Computed values

[r²SCAN] Sc6SiSe5 (space group C2/m): modulus of rigidity = 51 GPa, elastic modulus (E) = 127 GPa
[r²SCAN] InAl2N3 (indium aluminum nitride) (space group Cmc2_1), (310) surface: surface energy per unit area = 2.05 J/m²